First-principles data

Cd4SnS3Te2 (Cm); LDA; near-Fermi-level density of states (DOS, window half-width ≈ 0.4 eV) 0.201 states/eV per atom
Zr4N3 (P-1, #2); HSE06; near-Fermi-level density of states (DOS, window half-width ≈ 0.4 eV) 0.314 states/eV per atom
SnInNi3Se2 (R-3m, #166); HISS; near-Fermi-level density of states (DOS, window half-width ≈ 0.4 eV) 0.271 states/eV per atom
AlPd6 (R-3, #148); PBEsol; near-Fermi-level density of states (DOS, window half-width ≈ 0.4 eV) 1.029 states/eV per atom